Simulation summary

A neutral Ti vacancy defect (site 1 of 4) in Al2WTi4C3 (#160) (supercell of 40 atoms) was studied in AM05, where its density of states within about 0.4 eV of the Fermi energy equals 0.376 states/eV per atom.
Within DFT (LDA), WOI3 (#136) is found to have a density of states within about 0.4 eV of the Fermi energy of 0.682 states/eV per atom.
Within DFT-r2SCAN, a neutral Cu vacancy defect (site 4 of 4) in Cu7Au3 (#2) (supercell of 30 atoms) is found to have a density of states within about 0.4 eV of the Fermi energy of 0.276 states/eV per atom.
Within vdW-DF, a Pb-for-Pt substitution (site 2 of 2) in Al8CuPt3 (#12) (substitution level 1/9) is found to have a density of states within about 0.4 eV of the Fermi energy of 0.350 states/eV per atom.
PtCo2RuSi2 (#99) was studied in TASK, where its density of states within about 0.4 eV of the Fermi energy equals 0.602 states/eV per atom, its spin polarization ratio near the Fermi energy equals -17.05 % and its highest spin moment of any atom equals 1.088 Bohr magnetons.
Within DFT-r2SCAN, neutral interstitial B in VGe2 (#139) (supercell of 27 atoms) is found to have a density of states within about 0.4 eV of the Fermi energy of 0.397 states/eV per atom.
Within DFT-r2SCAN, a neutral C vacancy defect (site 3 of 3) in ordered Zr0.25Ti1.75C (#6) (supercell of 36 atoms) is found to have a density of states within about 0.4 eV of the Fermi energy of 0.697 states/eV per atom.
L21 AlRu2Nb was studied in TASK, where its density of states within about 0.4 eV of the Fermi energy equals 0.062 states/eV per atom.